Computed values

- La_Al point defect close to the interface of amorphous Al2O3 on amorphous InGaZnO4, distance to interface 2 = 0.7 Å, in a-InGaZnO4, O coordination number 4: HISS (remark: one site in one model; shallow levels aren't counted; includes a wider rearrangement of the stack) charge state stable throughout the band gap of amorphous InGaZnO4 0.00 e